Calculated properties

We ran r²SCAN on Ba7B38O6 [R-3, #148] and found that its computed smallest direct band-gap energy Eg,dir is 0.83 eV.
When Sr3LaScN4 [P-1, #2] is calculated with r²SCAN, the computed smallest direct band-gap energy Eg,dir is 1.19 eV.
When AlAsO4 [P3121] is calculated with HSE, the computed smallest direct band-gap energy Eg,dir is 6.40 eV.
When TaV2In [Pm-3m, #221] is calculated with r²SCAN, the computed smallest direct band-gap energy Eg,dir is 0.43 eV.
We ran r2SCAN+rVV10 on LaHfO2(AsO4) [P-1, #2] (no spin) and found that its computed smallest direct band-gap energy Eg,dir is 4.53 eV.
When wurtzite MnO [P63mc] is calculated with HSE, the computed smallest direct band-gap energy Eg,dir is 2.01 eV, the volumetric mass density is 4.46 g/cm3 and the signed distance to the hull of all other phases (positive above) is -106 meV atom⁻¹. In the lab, MnO (Fm-3m) shows a density of 5.46 g/cm³ (298 K).
We ran HSE on Sb2B3N3Te3 [P321, #150] and found that its computed smallest direct band-gap energy Eg,dir is 1.23 eV and its computed band gap in the presence of spin-orbit coupling is 0.57 eV.
We ran r2SCAN+U+rVV10 on Ta2VO7 [Cmmm] and found that its computed smallest direct band-gap energy Eg,dir is 1.32 eV.